First-principles data

According to r²SCAN+U, CaMn$_{2}$(PO$_{4}$)$_{2}$ (C2/c, #15) has an average volume per atom of 12.8 Å3/atom.

At the r2SCAN level, Ga8As7N (F-43m) shows an average volume per atom of 21.1 Å3/atom.